1. CoPt2Pd3 (R32): rev-vdW-DF2 DOS within ~0.2 eV of E_F 1.474 states/eV per atom, spin polarization around the Fermi energy -50.30 %, highest spin magnetic moment among all atomic sites 2.054 Bohr magnetons
2. SrNa₂S₂ (I4/mmm): PET-OMAD-S (machine-learned potential) mean atomic volume 22.5 Å³/atom
3. Rh₆CoNiAl₈ (I4/mmm), (001) in-plane biaxial strain of +3%: PET-MAD-S 1.6 (machine-learned potential) mean atomic volume 13.4 Å³/atom
4. InCoGaF₆ (C2): DFT-HSE06 (remark: doubtful: two programs disagree under PBEsol) calculated energy band gap 4.73 eV
5. ordered In₁.₂₅Ga₀.₂₅Al₀.₅NSb (Pm): DFT-r2SCAN heat of formation 0.01 eV/atom
6. Ba₃Mo₂O₉ (R3̄m): DFT-r2SCAN bulk elastic modulus 104 GPa
7. AgLaSe₂ (R3̄m): DFT-r2SCAN conduction-band effective mass 1.00 mₑ
8. SrMoS₄ (I4₁/amd): GLLB-SC conduction-band effective mass 0.72 mₑ
9. Al₄B₃P₇ (Imm2): DFT-PBEsol heat of formation -0.31 eV/atom
10. LaNiGa₃ (I4mm), +1.5% uniaxial strain parallel to [001]: DFT-PBEsol mean atomic volume 18.3 Å³/atom
11. TaAlCo₃Cu (R3m): EAM (force field) mean atomic volume 13.2 Å³/atom
12. BaCaAl4O8 (Pm), -2.25% biaxial strain in the (100) plane: HSE12 E_onset (α = 10 μm⁻¹) 7.635 eV, reflectivity R(λ = 589 nm) 7.140 %, refractive index at 589 nm 1.729, imaginary refractive index (589 nm) 0.000, refractive index at 193 nm 1.924, imaginary refractive index (193 nm) 0.000
13. LaAlWO₆ (P312): PET-OMat-S (machine-learned potential) single-crystal elastic constant C44 47.59 GPa, ν_VRH 0.326, polycrystalline P-wave velocity 5.833 km s⁻¹, speed of sound (shear waves, polycrystal) 2.961 km s⁻¹, elastic-constant Debye temperature T_D 418.1 K
14. SrPd₂ZnAl (I4̄m2): DFT-PBEsol heat of formation -0.60 eV/atom
15. C₆H₂Cl₂N₂O (P2₁2₁2₁), same cell size and shape as C₆H₂Br₂N₂O: r²SCAN+rVV10 calculated energy band gap 2.22 eV
16. ordered Cd₀.₅Hg₀.₅Se₀.₂₅Te₀.₇₅ (P3m1): DFT-r2SCAN mean atomic volume 34.0 Å³/atom
17. magnesium orthotitanate (P3̄m1): SCAN hole effective mass (harmonic mean over directions) 2.585 mₑ
18. Nb₆Sn₂As (P6̄2m): DFT-HSE06 heat of formation -0.35 eV/atom
19. H8N2ClF (F-43m), at 7.5 GPa: PET-MAD-S 1.6+D3(BJ) (machine-learned potential) mean atomic volume 6.5 Å³/atom
20. MgBi₂O₄ (C2/m): DFT-HSE06 (remark: doubtful) hole effective mass (harmonic mean over directions) 1.220 mₑ
21. TiCo₂ (I4₁/amd): DFT (LDA) calculated energy band gap 0.00 eV
22. ordered Rb₀.₅Li₀.₅AgSe (C2/m): WC (remark: doubtful: it relaxed to a cell whose proportions differ from the given one's by over 8%) mean atomic volume 29.3 Å³/atom
23. Li₆PO₅I (F4̄3m), (001) in-plane biaxial strain of +3%: MS0 mean atomic volume 11.6 Å³/atom
24. lutetium chloride (P6₃/m): rev-vdW-DF2 calculated lowest direct bandgap 3.830 eV